Calculated properties

Calculations on CuFeO3 in R-3 (gap: HSE06, wavelength: 589, thickness: 500) with r²SCAN+U with independent particles and HSE06's gap, at long wavelengths yield a static refractive index in the independent-particle approximation of 3.15 and a zero-frequency birefringence at the independent-particle level of 0.095.

With r2SCAN, we obtain for La5Th3Sb8 in R-3m a r2SCAN plasma frequency of 3.50 eV, a r2SCAN resistivity of a square wire of width 8 nm at 300 K of 58.3 μΩ-cm, a ρ_ph(77 K) from Ziman's formula with r2SCAN of 4.39 μΩ-cm, a Drude momentum relaxation time at T = 300 K calculated with r²SCAN of 17.4 fs, a temperature coefficient of the phonon-limited resistivity at 300 K in r2SCAN of 0.348 % per K and a ρ_max/ρ_min over crystal directions of 1.02.

With HSE06, we obtain for LiCa4B3N6 in Im-3m a computed bandgap of 3.4 eV.

With HSE06, we obtain for monoclinic K3NaCr2O8 a computed bandgap of 4.5 eV.

Calculations on double perovskite Sr2ScTaO6 in P2_1/c with MPB, on r²SCAN with the gap of HSE06 yield a short-wavelength limit of anomalous group-velocity dispersion in a waveguide of 602 nm.

With G0W0 with spin-orbit coupling, we obtain for langasite-type Sr3Ga3NbSi2O14 a computed bandgap of 6.2 eV.

Calculations on SrW4O12 in Im-3m (temperature: 300, grain: 20, mass of: Sr, mass: 300.0) with Boltzmann equation in r²SCAN+rVV10, with Sr's mass set to 300 (remark: without scattering by electrons; metallic, and in good metals electrons carry most of the heat; the lattice part leaves out scattering by electrons, so may be too high) yield a κ_l,b (300 K, BTE, r2SCAN, mass substitution on one element) of 17.78 W/(m K), a r²SCAN Boltzmann transport lattice thermal conductivity κ_lat along c at 300 K with an artificial mass for one element of 17.78 W/(m K) and a mean phonon thermal conductivity κ_ph for 20 nm grains at 300 K from the Boltzmann transport equation with r2SCAN force constants and an altered mass for one atomic species of 9.16 W/(m K).

With r2SCAN, we obtain for Y4MgCo in F-43m a B_0 of 45 GPa.

Calculations on Li2BaGeS4 in I-42m with HSE06 yield a static k value of 9.

Calculations on the CrUO4 (101) surface in Pbcn with r2SCAN yield a surface energy of 1.3 J/m^2.

Calculations on Ca3AgSn3 in C2/m with r2SCAN yield a volume per atom of 28 Å^3/atom.

Calculations on Mg3Ru2 in P4_132 with r2SCAN yield a Fermi velocity (RMS average) of 2.74 10⁵ m/s, a plasma frequency for light polarized along a of 2.13 eV, a plasma energy along the b direction of 2.13 eV and an intraband plasma frequency for c-axis polarisation of 2.13 eV.

With r2SCAN, we obtain for the RhGeS (100) surface in P2_1/c a surface energy of 1.0 J/m^2.

With B3LYP, we obtain for InGaO3 II a computed E_g (direct) of 3.58 eV, a computed band gap including spin-orbit coupling of 3.38 eV, a ρ of 6.55 g cm⁻³ and a decomposition energy (negative if stable) of 29 meV per atom. Experiment gives InGaO3 (β-Ga2O3 type, C2/m) a band gap of 3.3 eV (approximate).

With r2SCAN, we obtain for AcN in P6_3mc an aa component of the lattice thermal conductivity tensor at 300 K (BTE with r2SCAN force constants) of 23.77 W/(m K), a κ_lat,b (300 K, BTE, r2SCAN) of 23.77 W/(m K), a κ_L along c at 300 K (r2SCAN-BTE) of 31.66 W/(m K), a phonon MFP at 50% of cumulative κ_L at 300 K from the Boltzmann transport equation with r2SCAN of 62.0 nm, an isotopically pure average lattice thermal conductivity at 300 K (r2SCAN, BTE) of 26.42 W/(m K) and a Γ_4ph/Γ_total of heat-carrying phonons at 300 K (r2SCAN, BTE) of 5.3 %.

Calculations on Tm2Mn3Ge5 in P4/mnc with r2SCAN (remark: 4f moments left out) yield a maximum atomic magnetic moment μ_max of 3.21 μ_B, a saturation magnetisation μ_0M_s of 0.19 T, a modulus of the electron spin polarization P(E_F) of 14 % and an energy of the lowest non-ferromagnetic order relative to the ferromagnetic state of -105 meV per magnetic atom.

With r2SCAN, we obtain for CaBPO5 in P3_121 a B_0 of 107 GPa.

Calculations on PdAu4In2 in Cmmm with r2SCAN yield a ΔE_f of -0.2 eV per atom.

With Meep, on r²SCAN with the gap of HSE06, we obtain for MgCd2ZnTe4 in I-42m a wire-grid polarization extinction ratio (PER) at 193 nm of 25.0 dB and a TM transmittance of the wire grid at 193 nm of 30 %.

Calculations on In5As3Se3 in Pmm2 with AMSET (on r²SCAN's bands) yield an electron mobility (μ_e) in the PD of 775.9 cm2/V·s and a hole mobility in the photodiode of 14.6 cm2/V·s.

Calculations on CaMn4O8 in P-1 with Boltzmann equation in the hybrid HSE06 (remark: without scattering by spins) yield a ratio of κ_L along the most conductive direction to that along the least conductive at 300 K (Boltzmann transport, HSE06) of 2.81, a phonon thermal conductivity κ_ph in the direction where it is lowest, from the Boltzmann equation with HSE06 at 300 K of 4.42 W/(m K), a mean phonon thermal conductivity at 300 K from Boltzmann transport with the HSE06 hybrid functional of 8.91 W/(m K) and a κ_l,avg (HSE06, T = 300 K, grain size 50 nm) of 5.3 W/(m K).

With r2SCAN, we obtain for Pt5Ag7 in Pm an intermediate principal plasma energy normalized to the largest of 0.76, a solar-weighted absorptance of a planar surface of 32 %, a daylight transmittance at a film thickness of 10 nm of 28 %, a negative of the ratio of the real to the imaginary part of the permittivity at 633 nm of 0.64, a reflectance at 633 nm of 66 % and a difference in %R between polarizations (λ = 633 nm) of 5 points.

Calculations on Mo2As3P in Cm (gap: HSE06, wavelength: 365, period: 100, width: 30, height: 200) with r²SCAN, with independent particles yield a n_film(365 nm) of 4.41 and a k (film, λ = 365 nm) of 2.53.

With r2SCAN, we obtain for the Ca3WO6 (010) surface in P2_1/c a surface energy of 1.1 J/m^2.